Calculated properties

IrAgCu2Co4 (P3m1, trigonal) by LDA (remark: doubtful: it includes the strain energy of another functional's geometry) → ΔHf 0.44 eV atom⁻¹